DFT results

r2SCAN, from the optical spectrum predicts that InSrTl (P63mc, hexagonal) has an intraband plasma frequency of 2.01 eV. DFT (PBE) gives AgGeCl3 (R-3) a formation enthalpy of -0.68 eV/atom. r2SCAN meta-GGA gives Br8Hg6O5Sb4 (C2/c, monoclinic) a density ρ of 5.69 g/cm3, an energy above the convex hull of competing phases of 30 meV per atom, an E_coh per atom of 2.49 eV/atom and a density of states at the Fermi level of 0.00 per eV per atom. r2SCAN meta-GGA gives GeLi2MgS4 (I-4, tetragonal) a density ρ of 2.37 g/cm3, an energy above the convex hull of competing phases of 2 meV per atom and an E_coh per atom of 3.77 eV/atom.